Within LAK, CaMgTe2(11-20) [P3m1, No. 156] (slab thickness = 7.1 Å) is found to have an electron affinity of 2.59 eV.

FeTeSe [Pmn21, No. 31] was studied in PET-OMat-S (machine-learned potential), where its transverse speed of sound in a polycrystal equals 3.118 km/s and its elastic Debye temperature equals 386.0 K.